{"compound": "cubic magnesium cobalt sulfide (MgCo2S4)", "space_group": "Fd-3m", "system": "neutral cobalt self-interstitial (Co_i), periodic cell with 28 atoms", "method": "LDA", "remark": "doubtful: the moment doesn't fit the electron count, so bands are partly filled on this k-mesh", "calculated energy of the lowest unoccupied state relative to the highest occupied state [eV]": 0.000}
{"compound": "WMoO6", "space_group": "Amm2", "method": "rev-vdW-DF2", "calculated energy of the lowest unoccupied state relative to the highest occupied state [eV]": 0.150}
{"compound": "trigonal GeSi3", "space_group": "P3m1", "system": "magnesium substituting for silicon (Mg_Si) (site 5 of 9), site fraction 1/27", "method": "PBEsol", "remark": "doubtful: the moment doesn't fit the electron count, so bands are partly filled on this k-mesh", "calculated energy of the lowest unoccupied state relative to the highest occupied state [eV]": 0.000}
{"compound": "In2GaPAs2", "space_group": "P3m1", "method": "r2SCAN", "calculated energy of the lowest unoccupied state relative to the highest occupied state [eV]": 0.000}
{"compound": "trigonal In4Al2As3Sb3", "space_group": "P3m1", "method": "PBE+D3", "calculated energy of the lowest unoccupied state relative to the highest occupied state [eV]": 0.000}
{"compound": "lithium hydroxide (LiOH)", "system": "neutral hydrogen vacancy defect (Vac_H) in a sheet, periodic cell with 24 atoms", "method": "HSE06@PBE", "calculated energy of the lowest unoccupied state relative to the highest occupied state [eV]": 3.491, "total spin magnetic moment of the cell [μB]": 1, "maximum site-projected spin moment [μB]": 0.486}
{"compound": "hexagonal germanium carbide (GeC)", "space_group": "P-6m2", "system": "neutral germanium vacancy defect (Vac_Ge), periodic cell with 36 atoms", "method": "LDA", "calculated energy of the lowest unoccupied state relative to the highest occupied state [eV]": 0.000}
{"compound": "orthorhombic Ta2Se5", "space_group": "Pbam", "system": "neutral selenium vacancy defect (Vac_Se) (site 1 of 3), periodic cell with 28 atoms", "method": "PBEsol", "calculated energy of the lowest unoccupied state relative to the highest occupied state [eV]": 0.000}